1. tetragonal KN3 [I4/mcm], -3% uniaxial strain along [100], other dimensions held: GW (G0W0@HSE06) calculated VBM–CBM gap 7.60 eV
2. 2H-WS2 [P63/mmc], +2.4% shear strain between [0001] and [11-20]: r2SCAN+D3(BJ) average nearest-neighbor distance ⟨d_NN⟩ 2.404 Å, shortest S–neighbor distance in the first coordination shell 2.404 Å, distance from S to its farthest first-shell neighbor 2.406 Å
3. La₂ScAg [P4mm]: vdW-DF calculated VBM–CBM gap 0.00 eV
4. KBO₂ [I-42d]: DFT (PBEsol) ΔH_f -2.15 eV per atom [lab value: KBO2 (R-3c): formation enthalpy = -981.6 kJ/mol (298.15 K)]
5. WTa₅C₆ [C222]: DFT-LDA (remark: doubtful: it includes the strain energy of another functional's geometry) ΔH_f 0.08 eV per atom
6. MgCd2ZnSO3 [Pm]: MACE-MPA-0 (machine-learned potential) polycrystalline transverse sound velocity 2.245 km/s, Debye temperature Θ_D from the average sound velocity 296.9 K
7. BaSrZrS₄ [P2₁/m], fixed BaSrTiS₄ cell: mBJ calculated lowest direct bandgap 3.124 eV
8. CrGaS₃ [Cmc2₁]: rVV10 G_VRH 24.43 GPa, Hill-averaged Young's modulus 62.64 GPa, largest normal-mode wavenumber at the simulation cell's Brillouin-zone center 386.9 1/cm, largest atomic spin magnetic moment 2.793 μB, ν_H 0.282
9. H₂InIBr₄ [P1]: DFT-LDA (remark: doubtful: it includes the strain energy of another functional's geometry) E_mix (ref. H₂InI₅ and H₂InBr₅, both P1) 14.74 meV atom⁻¹
10. ordered NaGaS₀.₅Se₁.₅ [C2]: AM05 calculated VBM–CBM gap 2.05 eV
11. Pt₂MgGa [P4/mmm], fixed Pt₂AgGa cell: LAK density of states within about 0.2 eV of the Fermi energy 0.241 states/eV per atom, average Fermi velocity 9.166 10⁵ m/s
12. ScInAl2N4 [C2/m], -1% biaxial strain in the (001) plane: MACE-MPA-0 (machine-learned potential) strain-induced change in total energy 2.601 meV atom⁻¹, average of the two in-plane principal stresses (tension taken as positive) -4.117 GPa